formula, symmetry, system, theory, result, lab value
Si2CGe, Cmm2, "neutral point defect V_Ge (site 2 of 2), 32-atom cell", GGA-PBEsol, "near-Fermi-level density of states (DOS, window half-width ≈ 0.4 eV) 0.174 states/eV per atom", -
InTi2S, R3m, "neutral point defect V_In, 28-atom cell", r²SCAN, "near-Fermi-level density of states (DOS, window half-width ≈ 0.4 eV) 0.797 states/eV per atom", -
Ta3MoZn8, P3m1, -, BEEF-vdW, "near-Fermi-level density of states (DOS, window half-width ≈ 0.4 eV) 0.392 states/eV per atom", -
AuNiV2, P4/mmm, "neutral vanadium on the gold site, 32-atom cell", DFT-LDA, "near-Fermi-level density of states (DOS, window half-width ≈ 0.4 eV) 1.133 states/eV per atom", -
V4N5, I4/m, -, r²SCAN, "near-Fermi-level density of states (DOS, window half-width ≈ 0.4 eV) 0.552 states/eV per atom", -
AlIn3N2As2, Cm, "point defect Sn_In (next to 1 N), 1 in 12", HISS, "near-Fermi-level density of states (DOS, window half-width ≈ 0.4 eV) 0.060 states/eV per atom", -
PdPt3Ca2Si4, C222, "point defect Sb_Si (site 2 of 3), 1 in 12", HSE, "near-Fermi-level density of states (DOS, window half-width ≈ 0.4 eV) 0.343 states/eV per atom", -
Al3Ti4, Cmmm, "neutral point defect V_Ti (15-fold site), 28-atom cell", r²SCAN+rVV10, "near-Fermi-level density of states (DOS, window half-width ≈ 0.4 eV) 0.729 states/eV per atom", -
NbTiCr2N4, P1, -, r²SCAN, "near-Fermi-level density of states (DOS, window half-width ≈ 0.4 eV) 0.275 states/eV per atom; highest spin moment of any atom 2.607 μB", -
NbTa5W, Cm, -, GGA-PBEsol, "near-Fermi-level density of states (DOS, window half-width ≈ 0.4 eV) 1.155 states/eV per atom; mixing enthalpy with respect to C2/m WNb6 and C2/m WTa6 -2.896 meV per atom", -
Pt2Al3, P-3m1, -, GAM, "near-Fermi-level density of states (DOS, window half-width ≈ 0.4 eV) 0.208 states/eV per atom", -
AlV3, Pm-3n, "point defect As_Al, 12.5% As", GGA-PBEsol, "near-Fermi-level density of states (DOS, window half-width ≈ 0.4 eV) 1.413 states/eV per atom; net spin magnetization integrated over the cell 0.000 μB; highest spin moment of any atom 0.000 μB", -
Zr7P4, P-1, "point defect As_P (site 4 of 4), 1 in 16", r²SCAN, "near-Fermi-level density of states (DOS, window half-width ≈ 0.4 eV) 0.612 states/eV per atom", -
HfCo2Si2, I4/mmm, "point defect Ir_Hf, 20% Ir", HSE, "near-Fermi-level density of states (DOS, window half-width ≈ 0.4 eV) 0.311 states/eV per atom", -
VZrHf2Se8, P2/m, "point defect Ta_Hf (site 1 of 2), 1 in 4", BEEF-vdW, "near-Fermi-level density of states (DOS, window half-width ≈ 0.4 eV) 0.273 states/eV per atom; spin polarisation near the Fermi level 66.75 %; net spin magnetization integrated over the cell 3.006 μB; highest spin moment of any atom 1.633 μB", -
AlPt3Ca2Si4, C222, "point defect Pd_Pt (4-fold site), 1 in 9", r²SCAN, "near-Fermi-level density of states (DOS, window half-width ≈ 0.4 eV) 0.327 states/eV per atom", -
AlV3C2, P63/mmc, -, r²SCAN, "near-Fermi-level density of states (DOS, window half-width ≈ 0.4 eV) 0.479 states/eV per atom", -
Ga2PtRu, P4/mmm, -, r²SCAN, "near-Fermi-level density of states (DOS, window half-width ≈ 0.4 eV) 0.288 states/eV per atom", -
InBaP, P4/nmm, -, HSE, "near-Fermi-level density of states (DOS, window half-width ≈ 0.4 eV) 0.192 states/eV per atom", -
WHg2TlF6, Immm, "O substituting for F (site 1 of 2), 1 in 18", HISS, "near-Fermi-level density of states (DOS, window half-width ≈ 0.4 eV) 0.189 states/eV per atom", -
Ga6AuLa, P4/mmm, -, r²SCAN, "near-Fermi-level density of states (DOS, window half-width ≈ 0.4 eV) 0.263 states/eV per atom", -
fcc La, -, -, r²SCAN, "near-Fermi-level density of states (DOS, window half-width ≈ 0.4 eV) 1.581 states/eV per atom; Voigt–Reuss–Hill shear modulus 11.82 GPa; polycrystalline Young's modulus (Hill) 30.31 GPa; C11 32.26 GPa; C12 18.58 GPa; C44 17.05 GPa", "C11 = 34.5 GPa (fcc, single crystal, 298 K, metastable fcc phase), C12 = 20.4 GPa (fcc, single crystal, 298 K, metastable fcc phase), C44 = 18 GPa (fcc); La (dhcp, P63/mmc): shear modulus = 14.3 GPa (300 K), Young's modulus = 36.6 GPa (300 K)"
Zr10Ga3Bi3, P-62m, "neutral Ga vacancy, 32-atom cell", GGA-PBEsol, "near-Fermi-level density of states (DOS, window half-width ≈ 0.4 eV) 0.776 states/eV per atom", -
Fe2U3Si7, P2/m, "point defect La_U (next to 2 Fe and 12 Si), 1 in 6", GGA-PBEsol, "near-Fermi-level density of states (DOS, window half-width ≈ 0.4 eV) 1.354 states/eV per atom; spin polarisation near the Fermi level 45.29 %; net spin magnetization integrated over the cell 5.663 μB; highest spin moment of any atom 1.451 μB", -